HSE06 run on monoclinic ZrO2 (P21/c), Ga on Zr's site next to N on O's site, charge +1, spin 1/2, on the O site with 3 Zr at a mean 2.09 Å, about C1 symmetry, nucleus: O with 1 N at 1.38 Å and 3 Zr at 2.18 to 2.38 Å, 1.38 Å from the atom with the most spin (remark: this charge is never the stable one) finished: isotropic ¹⁷O hyperfine coupling a = -14.7 MHz, axial ¹⁷O hyperfine coupling b (A∥ = a + 2b) = -27.2 MHz, quadrupole coupling eQVzz/h of ¹⁷O = -10.8 MHz, field-gradient asymmetry η = 0.45, net spin on the atom (in its Voronoi cell) = 0.145 electrons, net s spin on the atom (in its PAW sphere) = 0.002 electrons
r2SCAN on HSE06 geometries run on monoclinic HfO2 (P21/c), Rh on Hf's site, charge 0, spin 1/2, about C1 symmetry, nucleus: O with 3 Hf at 2.08 to 2.13 Å, 2.67 Å from the atom with the most spin (remark: in a test radical the isotropic part was over 25% off the all-electron value) finished: isotropic ¹⁷O hyperfine coupling a = -22.8 MHz, axial ¹⁷O hyperfine coupling b (A∥ = a + 2b) = -12.2 MHz
r2SCAN on HSE06 geometries run on corundum (Al2O3), Si–Ca complex (Si_Al–Ca_Al), charge +2, spin 1, about C1 symmetry, nucleus: O with 4 Al at 1.88 to 2.15 Å and 1 O at 2.13 Å, 7.14 Å from the atom with the most spin (remark: in a test radical the isotropic part was over 25% off the all-electron value) finished: isotropic ¹⁷O hyperfine coupling a = -38.6 MHz, axial ¹⁷O hyperfine coupling b (A∥ = a + 2b) = -36.7 MHz
HSE06 run on HfZrO4 (Pc), Y on Hf's site next to Y on Zr's site, polar orthorhombic phase, Hf and Zr in alternate (001) planes, charge -1, spin 1/2, about C1 symmetry, nucleus: O with 2 Hf at 2.05 to 2.28 Å and 1 Zr at 2.18 Å, 2.36 Å from the atom with the most spin (remark: this charge is never the stable one) finished: isotropic ¹⁷O hyperfine coupling a = -38.1 MHz, axial ¹⁷O hyperfine coupling b (A∥ = a + 2b) = -42.9 MHz, quadrupole coupling eQVzz/h of ¹⁷O = -4.20 MHz, field-gradient asymmetry η = 0.45, net spin on the atom (in its Voronoi cell) = 0.260 electrons, net s spin on the atom (in its PAW sphere) = 0.007 electrons